Relaxed structures from a DFT study of Al(C2H5)3 adsorbed on Al-terminated γ-TiAl(110) precovered with 17.5 F per nm²

They can include metastable forms and reference structures, such as a clean host or a free molecule. Learned potentials proposed many of the starting structures, and made any amorphous part.

A slab (Al49C6F24H15Ti36), relaxed in rev-vdW-DF2 with the first 48 atoms held:
130
Lattice="12.1905 0 0 -4.0635 11.2331 0 0 0 27.5" pbc="T T F"
Al 0 1.404 6
Al 4.064 1.404 6
Al 8.127 1.404 6
Al 0 4.212 6
Al 4.064 4.212 6
Al 8.127 4.212 6
Al 0 7.021 6
Al 4.064 7.021 6
Al 8.127 7.021 6
Al 0 9.829 6
Al 4.064 9.829 6
Al 8.127 9.829 6
Ti 2.032 0 7.404
Ti 6.095 0 7.404
Ti 10.159 0 7.404
Ti 2.032 2.808 7.404
Ti 6.095 2.808 7.404
Ti 10.159 2.808 7.404
Ti -2.032 5.617 7.404
Ti 2.032 5.617 7.404
Ti 6.095 5.617 7.404
Ti -2.032 8.425 7.404
Ti 2.032 8.425 7.404
Ti 6.095 8.425 7.404
Al 0 1.404 8.808
Al 4.064 1.404 8.808
Al 8.127 1.404 8.808
Al 0 4.212 8.808
Al 4.064 4.212 8.808
Al 8.127 4.212 8.808
Al 0 7.021 8.808
Al 4.064 7.021 8.808
Al 8.127 7.021 8.808
Al 0 9.829 8.808
Al 4.064 9.829 8.808
Al 8.127 9.829 8.808
Ti 2.032 0 10.212
Ti 6.095 0 10.212
Ti 10.159 0 10.212
Ti 2.032 2.808 10.212
Ti 6.095 2.808 10.212
Ti 10.159 2.808 10.212
Ti -2.032 5.617 10.212
Ti 2.032 5.617 10.212
Ti 6.095 5.617 10.212
Ti -2.032 8.425 10.212
Ti 2.032 8.425 10.212
Ti 6.095 8.425 10.212
Al 0.006 1.388 11.586
Al 8.171 1.432 11.626
Al 4.062 4.214 11.621
Al 0.002 4.255 11.632
Al 4.1 7.011 11.586
Al 8.088 7.016 11.608
Al 4.097 9.845 11.6
Al 8.08 9.824 11.583
Al 4.062 1.371 11.651
Al 8.084 4.176 11.667
Al 0 7.045 11.67
Al 0.003 9.823 11.68
Ti 2.02 2.808 12.842
Ti 10.085 5.642 12.879
Ti 2.104 5.652 12.929
Ti 2.19 8.409 12.937
Ti -2.18 8.471 12.944
Ti -2.149 11.197 12.925
Ti 2.108 11.223 12.905
Ti 10.379 2.736 13.045
Ti 6.046 8.429 13.045
Ti 6.11 11.216 13.049
Ti 5.872 2.841 13.124
Ti 6.131 5.634 13.056
F 6.841 1.285 14.416
Al -0.118 7.001 14.42
Al 0.108 9.81 14.411
F 2.171 1.415 14.514
F 1.87 4.185 14.533
F 9.669 4.343 14.512
F -1.954 7.026 14.567
F 2.592 7.025 14.581
F -2.646 9.842 14.594
F 1.945 9.838 14.584
Al 3.996 1.587 14.718
Al 0.061 4.015 14.687
Al 7.826 4.389 14.723
Al 8.623 1.357 15.075
Al 4.427 6.992 15.103
Al 7.722 9.874 15.121
Al 11.384 1.548 15.292
Al 7.188 6.969 15.266
Al 4.957 9.796 15.259
Al 4.95 3.987 15.471
F -0.037 5.602 15.62
F 0.019 8.398 15.617
F -0.054 11.189 15.601
F 8.035 2.927 15.778
F 3.909 5.419 15.888
F 0.119 0.178 16.028
F 8.191 8.296 15.976
F 3.943 8.508 16.041
F 4.028 11.138 16.046
F 3.752 2.706 16.135
F 0.148 2.903 16.147
F 8.13 5.63 16.057
F 9.997 1.556 16.422
F 5.84 6.951 16.442
F 6.307 9.844 16.443
F 5.864 4.056 16.963
H 6.106 1.228 17.124
C 5.91 1.32 18.213
H 3.004 4.267 18.243
H 4.859 0.999 18.339
H 8.606 3.635 18.346
H 2.669 10.538 18.64
Al 6.098 3.241 18.739
H 7.64 6.011 18.692
H 7.899 0.627 18.845
C 6.838 0.354 18.97
H 2.967 2.757 19.164
C 3.179 3.836 19.242
C 7.93 3.887 19.186
C 8.024 5.385 19.514
C 4.605 4.107 19.738
H 9.059 5.714 19.711
H 4.795 5.196 19.77
H 2.411 4.265 19.909
H 8.302 3.295 20.042
H 6.634 0.369 20.052
H 7.432 5.638 20.406
H 4.703 3.768 20.788

A slab (Al49C6F24H15Ti36), relaxed in rev-vdW-DF2 with the first 48 atoms held:
130
Lattice="12.1905 0 0 -4.0635 11.2331 0 0 0 27.5" pbc="T T F"
Al 0 1.404 6
Al 4.064 1.404 6
Al 8.127 1.404 6
Al 0 4.212 6
Al 4.064 4.212 6
Al 8.127 4.212 6
Al 0 7.021 6
Al 4.064 7.021 6
Al 8.127 7.021 6
Al 0 9.829 6
Al 4.064 9.829 6
Al 8.127 9.829 6
Ti 2.032 0 7.404
Ti 6.095 0 7.404
Ti 10.159 0 7.404
Ti 2.032 2.808 7.404
Ti 6.095 2.808 7.404
Ti 10.159 2.808 7.404
Ti -2.032 5.617 7.404
Ti 2.032 5.617 7.404
Ti 6.095 5.617 7.404
Ti -2.032 8.425 7.404
Ti 2.032 8.425 7.404
Ti 6.095 8.425 7.404
Al 0 1.404 8.808
Al 4.064 1.404 8.808
Al 8.127 1.404 8.808
Al 0 4.212 8.808
Al 4.064 4.212 8.808
Al 8.127 4.212 8.808
Al 0 7.021 8.808
Al 4.064 7.021 8.808
Al 8.127 7.021 8.808
Al 0 9.829 8.808
Al 4.064 9.829 8.808
Al 8.127 9.829 8.808
Ti 2.032 0 10.212
Ti 6.095 0 10.212
Ti 10.159 0 10.212
Ti 2.032 2.808 10.212
Ti 6.095 2.808 10.212
Ti 10.159 2.808 10.212
Ti -2.032 5.617 10.212
Ti 2.032 5.617 10.212
Ti 6.095 5.617 10.212
Ti -2.032 8.425 10.212
Ti 2.032 8.425 10.212
Ti 6.095 8.425 10.212
Al 0 1.404 11.608
Al 4.053 1.357 11.642
Al 8.167 1.438 11.635
Al 4.056 4.206 11.599
Al 8.08 4.195 11.635
Al 0.008 4.26 11.635
Al 4.097 7.021 11.571
Al 8.101 7.009 11.634
Al 8.094 9.813 11.595
Al 4.09 9.851 11.609
Al 0.012 7.032 11.686
Al -0.003 9.806 11.699
Ti 2.022 2.806 12.848
Ti 2.136 5.637 12.889
Ti 10.126 5.633 12.937
Ti -2.095 8.419 12.938
Ti 2.164 8.391 12.892
Ti -2.13 11.188 12.917
Ti 2.093 11.205 12.924
Ti 10.165 0.016 13.046
Ti 6.05 5.62 13.047
Ti 6.068 8.43 13.007
Ti 5.876 2.823 13.072
Ti 10.363 2.822 13.072
F 6.842 1.295 14.435
F 9.331 4.335 14.438
F 2.201 1.416 14.523
F 1.803 4.236 14.516
F 2.497 7.004 14.51
F -2.036 7 14.611
Al 0.062 9.647 14.592
F 1.893 9.757 14.578
F -2.645 9.863 14.561
Al 4.022 1.575 14.687
Al -0.011 4.102 14.684
Al 4.364 6.955 15.045
Al 8.646 1.311 15.094
Al 7.548 4.322 15.107
Al 7.71 9.924 15.09
Al 7.135 7.046 15.246
Al 4.948 9.811 15.22
Al 11.393 1.605 15.291
Al 4.798 4.071 15.267
F -0.057 5.699 15.622
F 0.016 11.212 15.599
Al -0.655 7.419 15.747
F 8.083 2.81 15.92
F 8.17 8.357 15.948
F 3.893 8.509 15.923
F 0.133 0.213 15.982
F 3.821 5.443 15.96
F 3.834 2.725 16.122
F 0.179 2.946 16.125
F 8.099 5.752 16.099
F 3.998 11.115 16.077
F 10.047 1.49 16.444
F 6.126 4.158 16.444
F 5.782 7.01 16.411
F 6.287 9.865 16.412
F -1.566 7.304 17.193
H 1.052 7.755 17.228
H -1.943 10.008 17.467
H 10.224 4.641 17.575
H 1.231 6.096 17.884
C 1.326 7.163 18.144
H 2.404 7.375 18.263
C -1.989 10.242 18.547
C 10.403 4.461 18.65
H -2.583 11.167 18.638
H -0.698 4.343 18.776
H 9.949 3.483 18.883
H -0.959 10.488 18.857
H 8.58 8.884 19.055
Al -1.524 7.383 19.161
H 8.75 5.68 19.356
C 0.471 7.551 19.353
C -2.562 9.067 19.358
C 9.843 5.609 19.509
H 0.722 8.584 19.654
H 0.784 6.917 20.203
H -2.62 9.357 20.423
H 9.965 5.353 20.577

A slab (Al49C6F24H15Ti36), relaxed in rev-vdW-DF2 with the first 48 atoms held:
130
Lattice="12.1905 0 0 -4.0635 11.2331 0 0 0 27.5" pbc="T T F"
Al 0 1.404 6
Al 4.064 1.404 6
Al 8.127 1.404 6
Al 0 4.212 6
Al 4.064 4.212 6
Al 8.127 4.212 6
Al 0 7.021 6
Al 4.064 7.021 6
Al 8.127 7.021 6
Al 0 9.829 6
Al 4.064 9.829 6
Al 8.127 9.829 6
Ti 2.032 0 7.404
Ti 6.095 0 7.404
Ti 10.159 0 7.404
Ti 2.032 2.808 7.404
Ti 6.095 2.808 7.404
Ti 10.159 2.808 7.404
Ti -2.032 5.617 7.404
Ti 2.032 5.617 7.404
Ti 6.095 5.617 7.404
Ti -2.032 8.425 7.404
Ti 2.032 8.425 7.404
Ti 6.095 8.425 7.404
Al 0 1.404 8.808
Al 4.064 1.404 8.808
Al 8.127 1.404 8.808
Al 0 4.212 8.808
Al 4.064 4.212 8.808
Al 8.127 4.212 8.808
Al 0 7.021 8.808
Al 4.064 7.021 8.808
Al 8.127 7.021 8.808
Al 0 9.829 8.808
Al 4.064 9.829 8.808
Al 8.127 9.829 8.808
Ti 2.032 0 10.212
Ti 6.095 0 10.212
Ti 10.159 0 10.212
Ti 2.032 2.808 10.212
Ti 6.095 2.808 10.212
Ti 10.159 2.808 10.212
Ti -2.032 5.617 10.212
Ti 2.032 5.617 10.212
Ti 6.095 5.617 10.212
Ti -2.032 8.425 10.212
Ti 2.032 8.425 10.212
Ti 6.095 8.425 10.212
Al 0.001 1.403 11.623
Al 4.062 1.361 11.631
Al 4.059 4.228 11.586
Al 8.083 4.185 11.627
Al 4.111 7.026 11.583
Al 8.094 7.005 11.601
Al 4.101 9.833 11.607
Al 8.09 9.84 11.587
Al 8.168 1.442 11.665
Al 0.001 4.245 11.652
Al -0.003 7.026 11.68
Al 0 9.805 11.67
Ti 2.046 2.808 12.842
Ti 10.08 5.626 12.907
Ti 2.149 5.653 12.924
Ti -2.189 8.439 12.937
Ti 2.179 8.38 12.943
Ti -2.102 11.197 12.928
Ti 2.106 11.208 12.88
Ti 5.877 2.879 13.047
Ti 6.081 5.633 13.049
Ti 6.144 8.421 13.045
Ti 10.376 2.779 13.123
Ti 6.052 11.218 13.051
F 9.412 4.336 14.426
Al -0.108 7.034 14.412
Al 0.117 9.847 14.422
F 6.588 1.273 14.515
F 2.196 1.431 14.532
F 1.898 4.204 14.514
F -1.945 7.012 14.585
F 2.645 7.007 14.593
F -2.591 9.823 14.579
F 1.954 9.823 14.568
Al 8.429 1.232 14.733
Al 4.005 1.6 14.687
Al 0.073 4.031 14.707
Al 7.63 4.262 15.082
Al 4.468 6.977 15.119
Al 7.761 9.853 15.096
Al 4.869 4.07 15.29
Al 7.231 7.058 15.258
Al 4.999 9.881 15.261
Al 11.304 1.642 15.461
F 4.099 0.013 15.621
F 0.046 5.654 15.606
F -0.016 8.447 15.617
F 8.216 2.692 15.789
F 0.146 0.204 15.86
F 3.943 5.44 16.026
F 8.247 8.344 16.042
F 3.996 8.555 15.973
F 3.915 2.713 16.147
F 0.317 2.917 16.134
F 8.156 5.718 16.052
F 4.065 11.22 16.064
F 6.252 4.063 16.425
F 5.88 7.009 16.441
F 6.35 9.901 16.433
F 10.392 1.585 16.952
H 10.198 4.37 17.16
H 1.21 0.932 18.149
C 10.135 4.616 18.236
H -1.727 5.666 18.333
H 7.847 1.99 18.547
H 9.065 4.588 18.5
H -0.163 3.716 18.824
Al 10.379 1.733 18.914
H 7.382 10.635 18.865
H 8.225 0.316 18.963
C -1.235 3.636 19.083
C 0.989 0.686 19.201
C 8.445 1.364 19.237
C 11.701 0.327 19.415
H -2.392 11.1 19.487
H 1.28 1.567 19.795
H -1.301 3.924 20.148
H 11.533 0.08 20.48
C 8.016 1.632 20.687
H 6.944 1.433 20.859
H 8.195 2.68 20.977
H 8.573 1.003 21.4

A slab (Al49C6F24H15Ti36), relaxed in rev-vdW-DF2 with the first 48 atoms held:
130
Lattice="12.1905 0 0 -4.0635 11.2331 0 0 0 27.5" pbc="T T F"
Al 0 1.404 6
Al 4.064 1.404 6
Al 8.127 1.404 6
Al 0 4.212 6
Al 4.064 4.212 6
Al 8.127 4.212 6
Al 0 7.021 6
Al 4.064 7.021 6
Al 8.127 7.021 6
Al 0 9.829 6
Al 4.064 9.829 6
Al 8.127 9.829 6
Ti 2.032 0 7.404
Ti 6.095 0 7.404
Ti 10.159 0 7.404
Ti 2.032 2.808 7.404
Ti 6.095 2.808 7.404
Ti 10.159 2.808 7.404
Ti -2.032 5.617 7.404
Ti 2.032 5.617 7.404
Ti 6.095 5.617 7.404
Ti -2.032 8.425 7.404
Ti 2.032 8.425 7.404
Ti 6.095 8.425 7.404
Al 0 1.404 8.808
Al 4.064 1.404 8.808
Al 8.127 1.404 8.808
Al 0 4.212 8.808
Al 4.064 4.212 8.808
Al 8.127 4.212 8.808
Al 0 7.021 8.808
Al 4.064 7.021 8.808
Al 8.127 7.021 8.808
Al 0 9.829 8.808
Al 4.064 9.829 8.808
Al 8.127 9.829 8.808
Ti 2.032 0 10.212
Ti 6.095 0 10.212
Ti 10.159 0 10.212
Ti 2.032 2.808 10.212
Ti 6.095 2.808 10.212
Ti 10.159 2.808 10.212
Ti -2.032 5.617 10.212
Ti 2.032 5.617 10.212
Ti 6.095 5.617 10.212
Ti -2.032 8.425 10.212
Ti 2.032 8.425 10.212
Ti 6.095 8.425 10.212
Al 4.071 1.389 11.576
Al 8.128 1.414 11.64
Al 4.074 4.215 11.601
Al 8.091 4.183 11.61
Al 4.104 7.019 11.602
Al 8.101 7.015 11.606
Al -0.007 9.787 11.646
Al 4.084 9.842 11.621
Al 8.103 9.849 11.601
Al 0.016 1.417 11.651
Al 0 4.206 11.683
Al -0.01 7.003 11.686
Ti 6.071 0.042 12.894
Ti 2.126 2.756 12.892
Ti 10.034 5.552 12.946
Ti 2.162 8.373 12.933
Ti -2.012 11.204 12.928
Ti 6.113 11.229 12.94
Ti 6.011 2.816 13.042
Ti 10.163 2.779 12.975
Ti 2.145 5.603 12.951
Ti 6.099 5.628 13.02
Ti -2.178 8.43 12.959
Ti 6.108 8.459 13.084
Al -0.141 6.976 14.423
Al 0.074 9.752 14.439
F 2.448 1.412 14.509
F 10.252 1.381 14.62
Al 0.035 4.084 14.562
F 1.889 4.144 14.576
F 9.466 4.213 14.555
F -1.98 6.983 14.608
F 2.597 7.016 14.579
F -2.634 9.837 14.587
F 1.911 9.779 14.565
Al 4.349 1.401 14.963
Al 7.125 1.405 15.146
Al 7.638 4.226 15.081
Al 4.446 7.036 15.094
Al 7.723 9.855 15.061
Al 4.871 4.132 15.194
Al 4.946 9.791 15.177
Al 7.218 7.091 15.255
F 0.055 5.639 15.644
F 0.013 8.34 15.644
F -0.222 10.99 15.727
F 0.073 0.281 15.758
F 4.001 11.22 15.77
Al -0.604 1.951 15.943
F 8.112 2.669 15.981
F 3.872 2.826 16.044
F 3.926 5.487 15.967
F 8.156 5.733 16.017
F 8.187 8.399 16.107
F 3.934 8.56 16.053
F 5.797 1.19 16.316
F 6.193 4.19 16.41
F 5.868 7.032 16.437
F 6.266 10.046 16.369
H 1.461 2.085 16.693
F 10.305 1.674 17.17
H 10.439 4.731 17.279
C 0.86 2.301 17.598
H 1.322 4.457 17.551
H 1.098 1.425 18.233
C 1.486 3.584 18.199
H 2.569 3.467 18.345
C 10.337 4.396 18.328
H 9.252 4.203 18.446
Al 11.151 2.614 18.544
H -0.397 5.847 19.103
H -2.064 6.442 19.109
H 1.064 3.842 19.187
C -1.443 5.544 19.263
H 6.531 10.833 19.252
H -3.918 11.026 19.49
C 11.352 0.011 19.936
C 11.151 1.519 20.173
H -1.541 5.263 20.324
H 10.185 1.688 20.684
H -0.278 1.893 20.882
H 7.232 10.665 20.871

A slab (Al49C6F24H15Ti36), relaxed in rev-vdW-DF2 with the first 48 atoms held:
130
Lattice="12.1905 0 0 -4.0635 11.2331 0 0 0 27.5" pbc="T T F"
Al 0 1.404 6
Al 4.064 1.404 6
Al 8.127 1.404 6
Al 0 4.212 6
Al 4.064 4.212 6
Al 8.127 4.212 6
Al 0 7.021 6
Al 4.064 7.021 6
Al 8.127 7.021 6
Al 0 9.829 6
Al 4.064 9.829 6
Al 8.127 9.829 6
Ti 2.032 0 7.404
Ti 6.095 0 7.404
Ti 10.159 0 7.404
Ti 2.032 2.808 7.404
Ti 6.095 2.808 7.404
Ti 10.159 2.808 7.404
Ti -2.032 5.617 7.404
Ti 2.032 5.617 7.404
Ti 6.095 5.617 7.404
Ti -2.032 8.425 7.404
Ti 2.032 8.425 7.404
Ti 6.095 8.425 7.404
Al 0 1.404 8.808
Al 4.064 1.404 8.808
Al 8.127 1.404 8.808
Al 0 4.212 8.808
Al 4.064 4.212 8.808
Al 8.127 4.212 8.808
Al 0 7.021 8.808
Al 4.064 7.021 8.808
Al 8.127 7.021 8.808
Al 0 9.829 8.808
Al 4.064 9.829 8.808
Al 8.127 9.829 8.808
Ti 2.032 0 10.212
Ti 6.095 0 10.212
Ti 10.159 0 10.212
Ti 2.032 2.808 10.212
Ti 6.095 2.808 10.212
Ti 10.159 2.808 10.212
Ti -2.032 5.617 10.212
Ti 2.032 5.617 10.212
Ti 6.095 5.617 10.212
Ti -2.032 8.425 10.212
Ti 2.032 8.425 10.212
Ti 6.095 8.425 10.212
Al 0.005 1.388 11.584
Al 8.171 1.432 11.628
Al 4.064 4.212 11.623
Al 0.002 4.256 11.63
Al 4.1 7.01 11.585
Al 8.088 7.015 11.607
Al 4.096 9.844 11.601
Al 8.079 9.823 11.582
Al 4.063 1.372 11.654
Al 8.084 4.175 11.666
Al 0.001 7.045 11.669
Al 0.003 9.825 11.681
Ti 2.018 2.811 12.839
Ti 10.085 5.64 12.877
Ti 2.105 5.653 12.928
Ti 2.192 8.408 12.941
Ti -2.18 8.47 12.941
Ti -2.154 11.199 12.92
Ti 2.111 11.225 12.911
Ti 10.381 2.735 13.046
Ti 6.052 8.427 13.041
Ti 5.873 2.837 13.134
Ti 6.13 5.63 13.054
Ti 6.109 11.214 13.055
F 6.854 1.28 14.426
Al -0.117 6.998 14.418
Al 0.106 9.8 14.404
F 2.163 1.419 14.509
F 1.872 4.188 14.531
F 9.668 4.338 14.507
F -1.955 7.023 14.564
F 2.602 7.014 14.586
F -2.639 9.842 14.59
F 1.942 9.84 14.591
Al 3.989 1.589 14.713
Al 0.064 4.013 14.686
Al 7.826 4.377 14.724
Al 8.633 1.353 15.09
Al 4.433 6.978 15.103
Al 7.728 9.873 15.121
Al 11.393 1.543 15.29
Al 7.197 6.973 15.252
Al 4.964 9.803 15.263
Al 4.962 3.972 15.501
F -0.039 5.599 15.62
F 0.015 8.395 15.617
F -0.086 11.18 15.583
F 8.047 2.926 15.794
F 3.926 5.409 15.909
F 0.128 0.174 16.03
F 8.133 5.631 16.044
F 8.2 8.295 15.97
F 3.954 8.504 16.03
F 3.732 2.71 16.135
F 0.158 2.9 16.145
F 4.038 11.139 16.073
F 10.013 1.556 16.428
F 5.848 6.946 16.43
F 6.316 9.838 16.444
H 5.87 1.172 16.98
F 5.894 4.007 16.983
C 5.757 0.891 18.043
H 1.971 11.057 18.108
H 4.683 0.965 18.279
H 2.986 3.254 18.484
H 8.517 4.763 18.48
H 7.044 6.88 18.636
H 7.678 1.662 18.701
C 6.606 1.798 18.943
Al 6.203 3.75 18.926
H 4.244 5.388 19.123
C 7.78 4.915 19.291
C 3.243 3.493 19.529
C 7.519 6.409 19.511
C 4.459 4.425 19.624
H 8.442 6.977 19.723
H 6.511 1.456 19.991
H 3.427 2.534 20.038
H 2.338 3.929 19.987
H 8.257 4.484 20.193
H 6.839 6.577 20.361
H 4.637 4.692 20.683

A slab (Al49C6F24H15Ti36), relaxed in rev-vdW-DF2 with the first 48 atoms held:
130
Lattice="12.1905 0 0 -4.0635 11.2331 0 0 0 27.5" pbc="T T F"
Al 0 1.404 6
Al 4.064 1.404 6
Al 8.127 1.404 6
Al 0 4.212 6
Al 4.064 4.212 6
Al 8.127 4.212 6
Al 0 7.021 6
Al 4.064 7.021 6
Al 8.127 7.021 6
Al 0 9.829 6
Al 4.064 9.829 6
Al 8.127 9.829 6
Ti 2.032 0 7.404
Ti 6.095 0 7.404
Ti 10.159 0 7.404
Ti 2.032 2.808 7.404
Ti 6.095 2.808 7.404
Ti 10.159 2.808 7.404
Ti -2.032 5.617 7.404
Ti 2.032 5.617 7.404
Ti 6.095 5.617 7.404
Ti -2.032 8.425 7.404
Ti 2.032 8.425 7.404
Ti 6.095 8.425 7.404
Al 0 1.404 8.808
Al 4.064 1.404 8.808
Al 8.127 1.404 8.808
Al 0 4.212 8.808
Al 4.064 4.212 8.808
Al 8.127 4.212 8.808
Al 0 7.021 8.808
Al 4.064 7.021 8.808
Al 8.127 7.021 8.808
Al 0 9.829 8.808
Al 4.064 9.829 8.808
Al 8.127 9.829 8.808
Ti 2.032 0 10.212
Ti 6.095 0 10.212
Ti 10.159 0 10.212
Ti 2.032 2.808 10.212
Ti 6.095 2.808 10.212
Ti 10.159 2.808 10.212
Ti -2.032 5.617 10.212
Ti 2.032 5.617 10.212
Ti 6.095 5.617 10.212
Ti -2.032 8.425 10.212
Ti 2.032 8.425 10.212
Ti 6.095 8.425 10.212
Al 0.005 1.388 11.586
Al 8.171 1.432 11.627
Al 4.063 4.213 11.624
Al 0.001 4.255 11.631
Al 4.1 7.01 11.587
Al 8.089 7.017 11.606
Al 4.097 9.845 11.601
Al 8.08 9.823 11.583
Al 4.062 1.372 11.652
Al 8.086 4.175 11.665
Al 0 7.045 11.67
Al 0.003 9.824 11.68
Ti 2.017 2.808 12.842
Ti 10.084 5.641 12.879
Ti 2.101 5.653 12.928
Ti 2.188 8.412 12.936
Ti -2.179 8.47 12.943
Ti -2.15 11.196 12.924
Ti 2.11 11.225 12.908
Ti 10.378 2.736 13.048
Ti 6.139 5.631 13.047
Ti 6.046 8.428 13.045
Ti 6.11 11.217 13.05
Ti 5.879 2.837 13.123
F 6.845 1.28 14.427
Al -0.117 7.001 14.424
Al 0.108 9.814 14.413
F 2.166 1.412 14.513
F 1.868 4.184 14.531
F 9.666 4.341 14.513
F -1.954 7.026 14.568
F 2.588 7.03 14.578
F -2.644 9.841 14.594
F 1.945 9.838 14.585
Al 3.992 1.584 14.704
Al 0.06 4.015 14.689
Al 7.824 4.38 14.729
Al 8.625 1.356 15.086
Al 4.428 6.999 15.091
Al 7.724 9.871 15.121
Al 11.387 1.545 15.291
Al 7.191 6.967 15.258
Al 4.96 9.79 15.259
Al 4.954 3.971 15.467
F -0.037 5.602 15.623
F 0.017 8.401 15.617
F -0.047 11.194 15.606
F 8.038 2.926 15.794
F 3.917 5.412 15.846
F 0.121 0.175 16.028
F 8.194 8.292 15.972
F 3.943 8.505 16.043
F 3.746 2.697 16.13
F 0.15 2.901 16.147
F 8.125 5.625 16.058
F 4.037 11.131 16.053
F 10.003 1.554 16.427
F 5.839 6.945 16.429
F 6.312 9.838 16.442
F 5.849 4.04 16.966
H 6.064 1.283 17.137
H 2.707 4.518 18.002
C 6.132 1.031 18.211
H 1.792 11.198 18.297
H 7.198 1.109 18.483
H 8.28 3.958 18.616
H 7.611 6.451 18.593
H 4.194 1.831 18.786
H 4.549 6.16 18.775
Al 5.74 3.893 18.939
C 5.257 1.961 19.06
C 2.867 4.795 19.058
C 4.314 5.233 19.332
H 2.132 5.583 19.296
C 7.617 4.399 19.385
C 7.881 5.906 19.512
H 2.593 3.911 19.655
H 8.94 6.137 19.724
H 5.323 1.659 20.121
H 7.892 3.892 20.328
H 7.287 6.351 20.325
H 4.416 5.512 20.398

A slab (Al49C6F24H15Ti36), relaxed in rev-vdW-DF2 with the first 48 atoms held:
130
Lattice="12.1905 0 0 -4.0635 11.2331 0 0 0 27.5" pbc="T T F"
Al 0 1.404 6
Al 4.064 1.404 6
Al 8.127 1.404 6
Al 0 4.212 6
Al 4.064 4.212 6
Al 8.127 4.212 6
Al 0 7.021 6
Al 4.064 7.021 6
Al 8.127 7.021 6
Al 0 9.829 6
Al 4.064 9.829 6
Al 8.127 9.829 6
Ti 2.032 0 7.404
Ti 6.095 0 7.404
Ti 10.159 0 7.404
Ti 2.032 2.808 7.404
Ti 6.095 2.808 7.404
Ti 10.159 2.808 7.404
Ti -2.032 5.617 7.404
Ti 2.032 5.617 7.404
Ti 6.095 5.617 7.404
Ti -2.032 8.425 7.404
Ti 2.032 8.425 7.404
Ti 6.095 8.425 7.404
Al 0 1.404 8.808
Al 4.064 1.404 8.808
Al 8.127 1.404 8.808
Al 0 4.212 8.808
Al 4.064 4.212 8.808
Al 8.127 4.212 8.808
Al 0 7.021 8.808
Al 4.064 7.021 8.808
Al 8.127 7.021 8.808
Al 0 9.829 8.808
Al 4.064 9.829 8.808
Al 8.127 9.829 8.808
Ti 2.032 0 10.212
Ti 6.095 0 10.212
Ti 10.159 0 10.212
Ti 2.032 2.808 10.212
Ti 6.095 2.808 10.212
Ti 10.159 2.808 10.212
Ti -2.032 5.617 10.212
Ti 2.032 5.617 10.212
Ti 6.095 5.617 10.212
Ti -2.032 8.425 10.212
Ti 2.032 8.425 10.212
Ti 6.095 8.425 10.212
Al 0.005 1.398 11.603
Al 4.059 1.364 11.637
Al 8.175 1.435 11.628
Al 4.059 4.216 11.601
Al 8.079 4.181 11.629
Al 0.004 4.251 11.639
Al 4.103 7.021 11.583
Al 8.091 7.006 11.606
Al 4.098 9.846 11.605
Al 8.086 9.829 11.585
Al -0.003 7.033 11.684
Al 0.004 9.815 11.682
Ti 2.035 2.804 12.84
Ti 6.18 0.006 12.917
Ti 2.134 5.649 12.921
Ti 10.073 5.612 12.914
Ti -2.185 8.446 12.945
Ti 2.185 8.405 12.941
Ti -2.132 11.196 12.925
Ti 6.089 8.429 13.03
Ti 5.882 2.839 13.072
Ti 10.372 2.773 13.075
Ti 6.094 5.623 13.062
Ti 6.1 11.227 13.065
F 6.867 1.31 14.438
F 9.4 4.31 14.44
Al -0.122 7.019 14.416
Al 0.122 9.834 14.417
F 2.205 1.423 14.525
F 1.865 4.186 14.519
F -1.959 7.007 14.592
F 2.606 7.009 14.577
F -2.617 9.836 14.581
F 1.96 9.837 14.588
Al 4.031 1.572 14.686
Al 0.04 4.034 14.685
Al 8.665 1.306 15.102
Al 7.59 4.316 15.062
Al 4.441 6.961 15.105
Al 7.74 9.884 15.113
Al 7.214 7.02 15.241
Al 11.422 1.557 15.285
Al 4.838 4.053 15.285
Al 4.971 9.817 15.261
F 0.021 5.636 15.614
F 0.004 8.425 15.613
F -0.003 11.209 15.634
F 8.126 2.82 15.918
F 0.167 0.176 16.005
F 3.891 5.433 15.994
F 8.22 8.328 15.992
F 3.959 8.507 15.998
F 3.869 2.71 16.138
F 0.209 2.896 16.134
F 8.162 5.71 16.119
F 4.021 11.127 16.112
F 10.081 1.479 16.449
F 5.862 6.993 16.421
F 6.323 9.849 16.44
F 6.172 4.151 16.452
H -2.079 7.083 17.591
H 10.376 4.546 17.652
H -0.44 6.656 18.124
C -1.508 6.58 18.388
H 7.009 2.771 18.633
C 10.22 5.127 18.582
H 7.343 7.192 18.69
H 9.423 1.894 18.848
H 5.267 5.667 18.752
Al 8.337 4.876 19.148
H -1.322 4.62 19.323
H -1.655 7.177 19.301
C 7.662 3.047 19.483
C 7.184 6.444 19.488
C 5.684 6.149 19.65
C 8.729 1.96 19.699
H 8.288 0.957 19.832
H 5.092 7.061 19.833
H 6.974 3.084 20.349
H 7.567 6.941 20.402
H 5.497 5.465 20.492
H 9.339 2.162 20.593
